Simulation summary

Crystal, System, Theory, Mean Pb–N bond distance [angstrom], Mean Pb–O bond distance [angstrom], Nearest C–H distance between neighboring molecules [angstrom], Shortest H···H contact between neighboring molecules [angstrom], Nearest Si–H distance between neighboring molecules [angstrom], Nearest Pb–C distance between neighboring molecules [angstrom]
solid Pb2(hmds)2(OiPr)2, "molecular crystal, space group P-1, 1 formula unit per primitive cell", rev-vdW-DF2, 2.266, 2.327, 2.83, 2.29, 3.54, 3.92